First-principles data

- C1 N4 Si2 (space group #41), under biaxial strain of -3% in the (010) plane: DD-r²SCANH calculated E$_{gap}$ 7.24 eV